First-principles data

r2SCAN-D4/SMD//B3LYP-D4 with no outer waters and a literature proton hydration energy predicts that the ionization of [La(C2H4NO2)(H2O)8]²⁺ in water to H⁺ and the conjugate base [La(C2H4NO2)(OH)(H2O)7]⁺ (ligand, in any protonation state: glycinate) (remark: the same calculation in ωB97M-V/SMD missed its lab check; the method's mean absolute error on like measurements is 4.0 log units) has a pK_a at 25 °C of 11.8.